DFT results

[r2SCAN+SOC] orthorhombic NbW3 [#71]: V/N = 16.3 Å³ per atom
[PBEsol] monoclinic VP4 [#15]: V/N = 15.3 Å³ per atom